Simulation summary

rev-vdW-DF2 gives monoclinic Ti2Sn3S4Se6 [Cm, No. 8] (remark: doubtful: the gap is so narrow that the bands may be inverted) a conduction-band effective mass of 0.81 m0.
GGA-PBEsol predicts that monoclinic AgSbO2 [P2_1/m, No. 11] has a conduction-band effective mass of 0.59 m0.
r²SCAN gives rhombohedral Pb4SnS2Se3 [R-3m, No. 166] (remark: doubtful) a conduction-band effective mass of 0.14 m0.
HSEsol gives HgTeSe2 [C2/m] a conduction-band effective mass of 0.24 m0.